Simulation summary

[r²SCAN] (201) neodymium oxyhydride surface in P4/nmm, #129, top layer H₃O₃, then HO, from the bulk band edges (remark: 4f levels left out): CBM depth below vacuum = 2.9 eV
[r²SCAN] (0001) intermetallic YV₆Sn₆ surface in P6/mmm, #191, top layer half a layer of Sn, then Sn: γ_surf = 1.5 J m⁻²
[r2SCAN with HSE06 band edges] lithium peroxide in C2/m, #12, S_O center, in equilibrium with the phases into which the crystal would decompose (remark: further charges may be stable): formation energy (charge +1, Fermi level at VBM) = 4.67 eV, formation energy (charge 0, Fermi level at VBM) = 6.55 eV
[r²SCAN] barium calcium rhenium oxide Ba₂CaReO₆ in P-1, #2, (211)-oriented surface, top layer O, then O and Ba₂CaReO₂: sphere-integrated magnetic moment of the topmost rhenium atoms = 0.24 Bohr magnetons